Calculations on VWAl in Cmcm, no. 63 with DFT-r2SCAN yield an average interband contribution to Im(ε) in the 800–2500 nm range of 42.
With r2SCAN+U, we obtain for Mg₁₀FeO₁₁ in P1̄, no. 2 a site-projected magnetic moment of Fe of 3.44 μB.
Calculations on Sr2Pd6As3 in P-62m with DFT-r2SCAN yield a Vzz(Sr) of 1.90 ×10²¹ V/m², an EFG asymmetry parameter η at the Sr site of 0.00, a magnitude of CQ(Sr) of 14.0 MHz, a highest pure quadrupole resonance frequency of strontium of 2.34 MHz, a Vzz(As) of -3.21 ×10²¹ V/m² and an EFG asymmetry parameter η at the As site of 0.12.
With r2SCAN+rVV10, we obtain for TaNbSe in P4/nmm a G of 53.3 GPa, an elastic modulus of 132 GPa, a Poisson's ratio of 0.24, a volumetric mass density of 10.4 g/cm^3, a K of 65.2 GPa and an A^U of 2.8.
Calculations on Y₃TiPt₁₂ in P4/mmm, no. 123 with DFT-r2SCAN yield a Pt–Pt nearest-neighbor distance of 2.74 Å, a nearest-neighbour bond length d(Ti–Pt) of 2.74 Å and a nearest-neighbour bond length d(Y–Pt) of 2.87 Å.
Calculations on SrCa₄Ag₂ in P2₁/m, no. 11 with DFT-r2SCAN yield an average volume of strontium atoms by Bader partitioning of 27.5 Å3, an average volume of calcium atoms by Bader partitioning of 23.0 Å3 and an average volume of silver atoms by Bader partitioning of 60.9 Å3.
Calculations on Ba₂Ni₂Ga₃ in C2/m, no. 12 with DFT-r2SCAN yield a volume-normalized absorption cross section of a small nanosphere in water (400–700 nm) of 20 μm²/μm³ and a volume-normalized absorption cross section of a small nanosphere in water (700–1350 nm) of 6.9 μm²/μm³.
Calculations on ScZrSb₂ in I4₁/amd, no. 141 with r2SCAN+rVV10 yield an average interband contribution to Im(ε) in the 800–2500 nm range of 14.
With r2SCAN + SOC, we obtain for C₈H₁₅Cl₃N₂O₄ in P2₁, no. 4 a valence-band spin splitting Δv of 9 meV and a spin-orbit-induced spin splitting in the conduction band of 8 meV.
With DFT-r2SCAN, we obtain for Ag₆Mo₂O₇ClF₃ in P3m1, no. 156 a mean Bader effective charge QB of Ag of 0.74 e, a mean Bader effective charge QB of Mo of 2.77 e, a mean Bader effective charge QB of O of -1.02 e, a mean Bader effective charge QB of Cl of -0.57 e and a mean Bader effective charge QB of F of -0.76 e.
Calculations on C₂₆H₁₆N₆ in P1̄, no. 2 with r2SCAN+rVV10 yield a mh* at 4° from [011] of 2.5 m₀ and a mh* at 3° from [110] of 19 m₀.
Calculations on Y3CoAlS7 in P63 with DFT-r2SCAN yield an Y 4d orbital occupancy per atom of 1.7, a Co 3d orbital occupancy per atom of 7.4, a centroid of the occupied Co 3d PDOS (E_VBM = 0) of -2.53 eV, an Al 3p orbital occupancy per atom of 1.6, a S 3p orbital occupancy per atom of 4.8 and a centroid of the occupied S 3p PDOS (E_VBM = 0) of -2.65 eV.
With DFT-r2SCAN, we obtain for AgZnF₄ in P2₁/c, no. 14 a maximum local spin magnetic moment μ_spin within a sphere of 0.55 μB and a ΔE (lowest non-altermagnetic order minus lowest altermagnetic order) of -4.2 meV per magnetic atom.
Calculations on Cs2Rb2CdSb2 in R-3m with r2SCAN+rVV10 yield a magnitude of CQ(Rb) of 18.9 MHz, a highest pure quadrupole resonance frequency of rubidium of 9.44 MHz, a Vzz(Cd) of -27.7 ×10²¹ V/m², an EFG asymmetry parameter η at the Cd site of 0.00, a Vzz(Sb) of 15.9 ×10²¹ V/m² and an EFG asymmetry parameter η at the Sb site of 0.00.
Calculations on SrAl2Ge2 in I4/mmm with DFT-r2SCAN yield an average volume of strontium atoms by Bader partitioning of 20.6 Å3, an average volume of aluminum atoms by Bader partitioning of 9.1 Å3 and an average volume of germanium atoms by Bader partitioning of 36.6 Å3.
Calculations on Zr₃GeB in Cmcm, no. 63 with DFT-r2SCAN yield a Drude plasma energy ħΩ_p of 3.01 eV, a √⟨v_F²⟩ of 3.20 ×10⁵ m/s, an interconnect figure of merit ρλ of 19.5 ×10⁻¹⁶ Ω m², a lowest free-carrier plasma energy of 2.33 eV, a largest principal value of ωp of 3.91 eV and a ρλ product along the best axis of 11.9 ×10⁻¹⁶ Ω m².
With r2SCAN+rVV10, we obtain for Na(O2)F2 in P-1 an O–O nearest-neighbor distance of 1.15 Å, a nearest-neighbour bond length d(O–F) of 2.07 Å and a nearest-neighbour bond length d(Na–F) of 2.28 Å.
With DFT-r2SCAN, we obtain for tin-119 Mössbauer spectra of Ca₂LaAg₂Sn₂ in R3̄m, no. 166 a Sn isomer shift δ (vs. CaSnO₃ or SnO₂) of 1.70 mm/s, a Mössbauer quadrupole splitting of tin of 0.11 mm/s, a Vzz(Sn) of -1.31 ×10²¹ V/m² and an EFG asymmetry parameter η at the Sn site of 0.00.
With r2SCAN+rVV10, we obtain for K3PoF in Pm-3m a Vzz(K) of -1.62 ×10²¹ V/m², an EFG asymmetry parameter η at the K site of 0.00, a magnitude of CQ(K) of 2.36 MHz, a highest pure quadrupole resonance frequency of potassium of 1.18 MHz, a Vzz(Po) of 0.00 ×10²¹ V/m² and a Vzz(F) of 0.00 ×10²¹ V/m².
Calculations on C₅H₈O₄ in C2/c, no. 15 with r2SCAN+rVV10 shifted to the HSE06 gap yield a static refractive index n(0) of 1.59, a high-frequency dielectric constant of 2.53, a real part of the complex refractive index at 589 nm of 1.60, a long-wavelength birefringence of 0.092, a Δn at 589 nm of 0.096 and a V-number of 67.
Calculations on La5BiS4 in C2/m with r2SCAN+rVV10 yield a ρλ along the worst axis of 24.0 ×10⁻¹⁶ Ω m².
With DFT-r2SCAN, we obtain for MgMn₂FeC in P4/mmm, no. 123 a density of states at the Fermi level of 0.49 per eV per atom.
Calculations on Ca₅Cr₃O₁₃ in P1, no. 1 with r2SCAN+U yield a bulk elastic modulus of 72 GPa.
Calculations on OsB₂ in P6₃/mmc, no. 194 with DFT-r2SCAN yield a Drude plasma energy ħΩ_p of 3.83 eV, a √⟨v_F²⟩ of 4.01 ×10⁵ m/s, an interconnect figure of merit ρλ of 14.8 ×10⁻¹⁶ Ω m², a lowest free-carrier plasma energy of 3.13 eV, a largest principal value of ωp of 4.95 eV and a ρλ product along the best axis of 9.85 ×10⁻¹⁶ Ω m².
Experimentally, BaS2 (YbS2 type, C2/c) has a density of 3.84 g/cm³ (single crystal, X-ray density, X-ray diffraction). Calculations on BaS₂ in I4/mcm, no. 140 with r2SCAN+rVV10 yield an energy above hull (E_hull) of 25 meV atom⁻¹, a cohesive energy per atom of 4.47 eV per atom and a volumetric mass density of 4.09 g/cm^3.
With DFT-r2SCAN, we obtain for LaAuSi2 in Cmcm an imaginary part of the dielectric constant due to interband transitions at 3 eV of 15 and an imaginary part of the dielectric constant due to interband transitions at 5 eV of 7.9.
With DFT-r2SCAN, we obtain for CaY₃Au₂ in Pmc2₁, no. 26 a cell volume per atom of 26.9 Å^3/atom.
Calculations on Bi₂TeSCl₂ in P3m1, no. 156 with r2SCAN + SOC yield a valence-band spin splitting Δv of 76 meV, a spin-orbit-induced spin splitting in the conduction band of 270 meV and a conduction band spin splitting parameter αc of 1.7 eV Å.
Calculations on NiMn₂SnO₆ in P1, no. 1 with r2SCAN+U yield a stiffness coefficient c11 of 305 GPa, a stiffness coefficient c12 of 149 GPa, a stiffness coefficient c13 of 120 GPa, a stiffness coefficient c22 of 287 GPa, a stiffness coefficient c23 of 126 GPa and a stiffness coefficient c33 of 270 GPa.
Calculations on TlCuIrBr6 in C2 with r2SCAN+rVV10 yield a nearest-neighbour bond length d(Cu–Br) of 2.48 Å, a nearest-neighbour bond length d(Ir–Br) of 2.48 Å and a nearest-neighbour bond length d(Tl–Br) of 3.18 Å.
With r2SCAN+rVV10, we obtain for Rb4Zr6CCl18 in C2/m a Rb 4p orbital occupancy per atom of 6.0, a centroid of the occupied Rb 4p PDOS (E_VBM = 0) of -10.60 eV, a Zr 4d orbital occupancy per atom of 2.8, a C 2p orbital occupancy per atom of 3.3, a centroid of the occupied C 2p PDOS (E_VBM = 0) of -3.17 eV and a Cl 3p orbital occupancy per atom of 5.5.
With r2SCAN shifted to the HSE06 gap + SOC, we obtain for BaBi₂SnS₆ in R3, no. 146 a static refractive index n(0) of 3.17, a high-frequency dielectric constant of 10.0, a real part of the complex refractive index at 589 nm of 3.74, a long-wavelength birefringence of 0.019, a Δn at 589 nm of 0.259 and a direct absorption edge (α = 1 μm⁻¹) of 1.39 eV.